We ran DFT-r2SCAN on Cd2SSe [R-3m] (remark: doubtful) and found that its near-Fermi-level density of states (DOS, window half-width ≈ 0.4 eV) is 0.055 states/eV per atom.
We ran DFT-r2SCAN on CoMnGe2 [P6/mmm, No. 191] and found that its near-Fermi-level density of states (DOS, window half-width ≈ 0.4 eV) is 0.470 states/eV per atom, its spin polarization near EF is -13.65 % and its largest on-site spin moment is 2.190 μ_B.
We ran DFT-PBEsol on NbTaTi2C4 [R3m, No. 160] and found that its near-Fermi-level density of states (DOS, window half-width ≈ 0.4 eV) is 0.296 states/eV per atom.
When the neutral hydrogen interstitial in IrRu [P-6m2, No. 187] (calculated in a cell of 36 atoms) is calculated with DFT-PBEsol, the near-Fermi-level density of states (DOS, window half-width ≈ 0.4 eV) is 0.932 states/eV per atom.
When sulfur-site chlorine (next to 3 W) in WNbS4 [P-6m2, No. 187] (1 of 16 replaced) is calculated with r2SCAN+rVV10, the near-Fermi-level density of states (DOS, window half-width ≈ 0.4 eV) is 0.372 states/eV per atom.
When a neutral tungsten-on-molybdenum antisite defect in ordered W0.5Mo0.5N [P-6m2, No. 187] (calculated in a cell of 36 atoms) is calculated with DFT-PBEsol, the near-Fermi-level density of states (DOS, window half-width ≈ 0.4 eV) is 0.526 states/eV per atom.
When rock-salt ScS [Fm-3m] is calculated with vdW-DF-cx, the near-Fermi-level density of states (DOS, window half-width ≈ 0.4 eV) is 0.547 states/eV per atom.
When Bi3Al4Ni8Sb [Cm, No. 8] is calculated with optB88-vdW, the near-Fermi-level density of states (DOS, window half-width ≈ 0.4 eV) is 0.558 states/eV per atom and the mixing energy relative to Ni2AlBi and Ni2AlSb in the Pmn21 structure is 11.62 meV atom⁻¹.
When nitrogen-site oxygen (next to 2 Hf, 2 Ti and 2 Zr) in TiZrHf2N4 [I4/mmm, No. 139] (1 of 16 replaced) is calculated with DFT-PBEsol, the near-Fermi-level density of states (DOS, window half-width ≈ 0.4 eV) is 0.370 states/eV per atom.
When Zn substituting for Si (site 2 of 3) in Pt4GeSi3 [Pm] (1 in 12) is calculated with DFT (LDA), the near-Fermi-level density of states (DOS, window half-width ≈ 0.4 eV) is 0.246 states/eV per atom.
When the neutral copper interstitial in 1T-titanium(IV) selenide (biaxial ε∥ = -3.6% on (0001), 27 atoms/cell) is calculated with rev-vdW-DF2, the near-Fermi-level density of states (DOS, window half-width ≈ 0.4 eV) is 0.379 states/eV per atom.
We ran DFT-PBE on the neutral nitrogen interstitial in AuLaGe [P63mc, No. 186] (calculated in a cell of 24 atoms) and found that its near-Fermi-level density of states (DOS, window half-width ≈ 0.4 eV) is 0.250 states/eV per atom.
When a neutral aluminum-on-vanadium antisite defect in vanadium aluminium carbide MAX phase (calculated in a cell of 32 atoms) is calculated with MS2, the near-Fermi-level density of states (DOS, window half-width ≈ 0.4 eV) is 0.511 states/eV per atom.
We ran DFT (LDA) on aluminum-site germanium (next to 6 Al and 4 Pt) in Al6CuPt2 [P-3m1, No. 164] (with 16.7% germanium) and found that its near-Fermi-level density of states (DOS, window half-width ≈ 0.4 eV) is 0.324 states/eV per atom.
When lautite (CuAsS) is calculated with vdW-DF-C09, the near-Fermi-level density of states (DOS, window half-width ≈ 0.4 eV) is 0.086 states/eV per atom.
When ordered Zr0.5Ti0.5Se2 [Cmmm, No. 65] is calculated with GFN1-xTB (tight binding) (remark: doubtful: it relaxed to a cell whose proportions differ from the given one's by over 8%), the near-Fermi-level density of states (DOS, window half-width ≈ 0.4 eV) is 0.887 states/eV per atom.
We ran DFT (LDA) on a neutral aluminum vacancy in Al2YGe2 [P-3m1, No. 164] (calculated in a cell of 30 atoms) and found that its near-Fermi-level density of states (DOS, window half-width ≈ 0.4 eV) is 0.250 states/eV per atom.
We ran GFN1-xTB (tight binding) on PtTiSe4 [P-3m1, No. 164] (remark: doubtful: it relaxed to a cell whose proportions differ from the given one's by over 8%) and found that its near-Fermi-level density of states (DOS, window half-width ≈ 0.4 eV) is 0.925 states/eV per atom.
When a 2D form of SnHfS2Se2 is calculated with DFT-PBEsol, the near-Fermi-level density of states (DOS, window half-width ≈ 0.4 eV) is 0.259 states/eV per atom.
We ran DFT (LDA) on a neutral carbon vacancy in Ti3CN2 [P21/m, No. 11] (calculated in a cell of 24 atoms) and found that its near-Fermi-level density of states (DOS, window half-width ≈ 0.4 eV) is 0.368 states/eV per atom.
When nitrogen-site phosphorus in TaHfN2 [P-6m2, No. 187] (1 of 18 replaced) is calculated with DFT-PBEsol, the near-Fermi-level density of states (DOS, window half-width ≈ 0.4 eV) is 0.342 states/eV per atom.
We ran DFT-PBE on a neutral tin vacancy in SnInTa6 [Pm-3, No. 200] (calculated in a cell of 32 atoms) and found that its near-Fermi-level density of states (DOS, window half-width ≈ 0.4 eV) is 1.200 states/eV per atom.
We ran DFT-PBEsol on germanium-site nitrogen in Si4GeC3 [P-43m, No. 215] (1 of 4 replaced) and found that its near-Fermi-level density of states (DOS, window half-width ≈ 0.4 eV) is 0.054 states/eV per atom.
When CSi3 [R-3m, No. 166] is calculated with DFT-r2SCAN (remark: doubtful), the near-Fermi-level density of states (DOS, window half-width ≈ 0.4 eV) is 0.151 states/eV per atom.
When a (010)-oriented surface of rhodium monosilicide [P21/c, No. 14] (film thickness 6.9 Å) is calculated with RPBE, the near-Fermi-level density of states (DOS, window half-width ≈ 0.4 eV) is 0.371 states/eV per atom.
When a neutral aluminum vacancy in ruthenium monoaluminide [R-3m, No. 166] (biaxial ε∥ = -1.5% on (111), 32 atoms/cell) is calculated with DFT-PBE, the near-Fermi-level density of states (DOS, window half-width ≈ 0.4 eV) is 0.814 states/eV per atom.
When a (11-20)-oriented surface of titanium monoarsenide [P63/mmc, No. 194] (film thickness 7.2 Å) is calculated with DFT-r2SCAN, the near-Fermi-level density of states (DOS, window half-width ≈ 0.4 eV) is 0.739 states/eV per atom.
When ZnNi3 [Pm-3m, No. 221] is calculated with SCAN, the near-Fermi-level density of states (DOS, window half-width ≈ 0.4 eV) is 0.795 states/eV per atom, the spin polarization near EF is -53.13 % and the largest on-site spin moment is 0.512 μ_B.
When titanium-site hafnium in Mn2Ti [P63/mmc, No. 194] (with 25% hafnium) is calculated with DFT-PBEsol, the near-Fermi-level density of states (DOS, window half-width ≈ 0.4 eV) is 1.298 states/eV per atom.
We ran DFT-PBEsol on titanium(III) nitride and found that its near-Fermi-level density of states (DOS, window half-width ≈ 0.4 eV) is 0.413 states/eV per atom.
When a neutral copper vacancy (site 2 of 3) in Sn4Cu3Au [C2, No. 5] (calculated in a cell of 32 atoms) is calculated with DFT (LDA), the near-Fermi-level density of states (DOS, window half-width ≈ 0.4 eV) is 0.338 states/eV per atom.
We ran DFT-r2SCAN on carbon-site oxygen (site 1 of 2) in AlTa6SiC4 [P-6m2, No. 187] (1 of 16 replaced) and found that its near-Fermi-level density of states (DOS, window half-width ≈ 0.4 eV) is 0.331 states/eV per atom.